First-principles data

With rev-vdW-DF2, we obtain for cyclo[CCHCHCHCHCH] adsorbed on Al-terminated γ-TiAl(110) (remark: this method missed its lab check) a ΔE_form (ref. CH4(g) and H2(g)) of 6.64 eV.
With DFT-HSE06, we obtain for ZrO2 with the monoclinic P21/c structure and 3.12% cationic substitution by Te (stress-free, one quasi-random Zr31TeO64 cell) a mean static relative permittivity at constant strain of 19.7, an ε_min^S (static, smallest principal value) of 16.8, an intermediate principal static dielectric constant at constant strain of 20.5 and a highest principal static relative permittivity at constant strain of 21.9.
With LAK on r2SCAN geometries, we obtain for an O atom (bonded to 2 In, 1 Ga and 1 Zn at 1.80 to 2.28 Å) in amorphous In-Ga-Zn oxide (In:Ga:Zn = 3:1:2) (defect-free, quenched sample 6) (remark: such values missed their lab check; a learned potential made the glass) an electric quadrupole coupling constant C_Q of the O-17 nucleus of -1.86 MHz.
With HSE06 (partly with r2SCAN force constants) + T-matrix and Boltzmann transport, we obtain for the point defect P_{Al} in alpha-Al2O3 (R-3c) (charge -2, P relaxed off the site, no free-carrier scattering, 1e20 defects/cm³, averaged over directions) (remark: the same calculation in r2SCAN missed its lab check on dopants that give free carriers; the defect's scattering is probably a little low) a 300 K lattice thermal conductivity with phonon MFPs boundary-limited to 20 nm of 9.54 W/m·K, a 300 K lattice thermal conductivity with phonon MFPs boundary-limited to 100 nm of 14.3 W/m·K and a 300 K lattice thermal conductivity with phonon MFPs boundary-limited to 1000 nm of 20.6 W/m·K.
Calculations on the HI(a) → H(a) + I(a) dissociation step on the Al-terminated Al3Ta(110) facet with RPBE//rev-vdW-DF2 (remark: no saddle, as the path falls straight to the products) yield a barrier along the proposed path, relative to the adsorbed reactant of 0.00 eV and a highest energy on the proposed pathway, relative to the vapor-phase reactant of 0.01 eV.
With DFT-r2SCAN, we obtain for Al (Fm-3m) (in compression along [100], other stresses relaxed) a change in volume when compressed to 11.2% strain of -2.0 %, a change in volume when compressed to 12% strain of -1.9 %, a change in volume when compressed to 12.5% strain of -1.8 %, a change in volume when compressed to 13% strain of -1.6 % and a change in volume when compressed to 14% strain of -1.1 %.
Calculations on the reaction Hf(NMe2)4 → C8H23HfN4* + H* (by C-H scission; Hf(NMe2)4 = tetrakis(dimethylamido)hafnium) at a full inhibitor layer of iodoethane (bound by EtI → C2H4* + I* + ½ H2; 2.5 per nm²) on clean Ru(0001) (1.57 nm² cell) with r2SCAN+rVV10 yield a C–H distance between the reacting atoms in the transition state of 1.91 Å, a H–Ru distance between the reacting atoms in the transition state of 1.71 Å and a C–Ru distance between the reacting atoms in the transition state of 3.12 Å.
Calculations on NH2 adsorbed on Si-terminated NbSi2(10-12) with rev-vdW-DF2 yield a d(N_ads–Si_surf), shortest of 1.81 Å, a d(N_ads–Nb_surf), shortest of 2.32 Å and an intra-adsorbate N–H bond length of 1.02 Å.
With HSE06 on r2SCAN+rVV10 geometries, we obtain for a free-standing rutile (P42/mnm) TiO2(100) slab with 6 cation layers (at +2% biaxial strain, bare) (remark: not checked against measurements; the k-mesh can miss a band edge) a two-surface average ionization energy (IE) of 8.57 eV, a mean of the top- and bottom-surface EAs of 4.80 eV and a calculated band gap (counting any surface states) of 3.8 eV.
With rev-vdW-DF2, we obtain for dissociation of adsorbed H2 into 2 adsorbed H atoms on Rh(111) (remark: this method missed its lab check; it probably has a faster way to split) an activation energy from the adsorbed reactant of 0.02 eV and an E_TS relative to the gas-phase reactant of -0.45 eV.
With LAK on r2SCAN geometries, we obtain for InGaZnO4 (R3m) with Al on 6.25% of the Zn sites (7.7×10²⁰ cm⁻³) (crystal with Ga and Zn in separate layers, periodic array of neutral dopants, at the undoped r2SCAN lattice, no spin-orbit coupling) (remark: not checked against measurements) a scattering potential of the dopant for conduction electrons (product of cell volume and r.m.s. matrix element, wave vector change 0.60 Å⁻¹, 1.09 eV from the band edge) of 3 eV Å³.
Calculations on the reaction HCOO* → CO2* + H* on Mo(110) with harmonic transition-state theory on RPBE//rev-vdW-DF2 yield a log10 of the forward rate coefficient in s⁻¹ at 200 °C of 8.7, a log10 of the forward rate coefficient in s⁻¹ at 300 °C of 9.5, a log10 of the forward rate coefficient in s⁻¹ at 400 °C of 10.1 and a log₁₀(k_−1/s⁻¹), reverse step, per site with θ = 1 for each reacting adsorbate, T = 300 °C of 7.3.
Calculations on Ge_i in a-SiN:H ([H] = 20 at.%) (charge 0, mean over cells' lowest sites) with HSE06 on r2SCAN geometries (remark: not checked against measurements; the glass is a bond-switching model; the guest binds to a flaw of the glass in some cells) yield an incorporation energy relative to an isolated Ge atom of -2.18 eV.
Calculations on an In atom (bonded to 6 O at 2.12 to 2.48 Å) in amorphous In-Ga-Zn oxide (In:Ga:Zn = 2:1:1) (defect-free, quenched sample 3) with DFT-r2SCAN (remark: such values missed their lab check, which had only other elements; a learned potential made the glass) yield a nuclear quadrupole interaction constant C_Q(¹¹⁵In) of 155 MHz and an EFG asymmetry parameter η of 0.84.
Calculations on an isolated S⁰–Hf⁰ atom pair (lowest electronic state found, the interaction energy over the bare nuclei's repulsion) with scalar-relativistic r2SCAN (remark: not checked against measurements) yield a ratio of the interatomic potential to the unscreened nuclear Coulomb repulsion at 0.25 Å of 0.161, a ratio of the interatomic potential to the unscreened nuclear Coulomb repulsion at 0.3 Å of 0.123, a ratio of the interatomic potential to the unscreened nuclear Coulomb repulsion at 0.35 Å of 0.0955, a ratio of the interatomic potential to the unscreened nuclear Coulomb repulsion at 0.4 Å of 0.0757, a ratio of the interatomic potential to the unscreened nuclear Coulomb repulsion at 0.45 Å of 0.0603 and a ratio of the interatomic potential to the unscreened nuclear Coulomb repulsion at 0.5 Å of 0.0480.
With r2SCAN+rVV10, we obtain for a 5-layer stack of WS2 in AbA BcB CaC BcB AbA stacking (sites lettered from the bottom, anions in capitals) (remark: not checked against measurements) a difference in mean electrostatic potential at the atomic sites (layer 5 minus layer 4, counted from the bottom) of 46.3 mV and a number of electrons transferred per unit area from layer 4 to layer 5 above it of -1.63 ×10¹² cm⁻².